Calculated properties

We ran DFT (r2SCAN) on Mg solute at a symmetric Σ11 (332)/[1-10] tilt boundary in BCC Mo (substitutional at Mo site, 1.07 solute atoms/nm²) and found that its minimum Mg-Mo distance is 2.78 Å, its QTAIM (Bader) atomic charge of the Mg solute is 1.56 e and its solute-induced expansion normal to the boundary (relative to the clean boundary) is 0.00 Å.